First-principles data

According to r2SCAN, CdPbSnS3 in Pm (remark: doubtful: the gap is so narrow that the bands may be inverted) has a CBM effective mass of 0.21 m0.
According to revPBE+U, a neutral missing nickel atom (v(Ni)) in MgNiO₂ in #166 (28-atom cell) has a total spin magnetic moment of the cell of 10 Bohr magnetons and a maximum local spin moment of 1.726 Bohr magnetons.
At the PBEsol level, the (11-20) surface of GaAlPSb in P3m1 (4.1 Å film) shows a VBM depth below vacuum of 5.5 eV.
At the r2SCAN+D3(BJ) level, AgMg₂ in #139 (remark: doubtful: it includes the strain energy of another functional's geometry) shows an E_f of -0.2 eV/atom.
At the PET-OMat-S (machine-learned potential) level, a (001)-oriented surface of CoFe₂Ni in #63 (6.2 Å film) shows a γ_surf of 2.1 J/m2.
At the PBEsol level, a neutral Sc vacancy (site 2 of 2) in Sc2GaAlN4 in I-4 (32-atom cell) (remark: doubtful) shows a total spin magnetic moment of the cell of 0.998 Bohr magnetons.
At the PBEsol level, the (001) surface of HfVO4 in P21 (9.9 Å film) shows a VBM depth below vacuum of 2.8 eV.
At the AM05 level, a neutral silicon-on-germanium antisite (Si(Ge)) (site 4 of 15) in Ge₁₅Si in #156 (48-atom cell, Ge-rich) (remark: doubtful: it includes the strain energy of another functional's geometry) shows a defect formation energy of -0.2 eV.
According to LDA, LuNi2B2C in I4/mmm has a mean density of states in a window of roughly ±0.2 eV centred on EF of 0.514 states/eV per atom.
At the PBE level, a sheet of HfSe₆Zr₂ in #148 (1 layer) shows a directional harmonic mean hole mass ⟨1/mh*⟩⁻¹ of 0.178 m0.
According to PBEsol, Zn substituting for Sc in Sc in Fm-3m (1 in 27) has a lattice parameter a of 4.525 Å, an average bond length at the dopant site (12 nearest neighbors) of 3.165 Å and a relative change in mean atomic volume of -1.799 %.
At the PBE level, a neutral zirconium-on-lead antisite (Zr(Pb)) in a sheet of F₂PbS₂Zr (24-atom cell) (remark: doubtful) shows a work function of 5.0 eV.